DFT results

[DFT-r2SCAN] ordered TaW4.5Mo0.5 (space group P-3m1), (11-20) in-plane biaxial strain of +1.6%, no out-of-plane cell relaxation: near-Fermi-level density of states (DOS, window half-width ≈ 0.4 eV) = 0.376 states/eV per atom, strain energy = 16.64 meV per atom, average in-plane normal stress (+ tensile, − compressive) = 10.08 GPa
[DFT-r2SCAN] C3N3Nb5W (space group P3m1), (10-10) in-plane biaxial strain of -0.75%: near-Fermi-level density of states (DOS, window half-width ≈ 0.4 eV) = 0.358 states/eV per atom, strain energy = 2.728 meV per atom, average in-plane normal stress (+ tensile, − compressive) = -5.363 GPa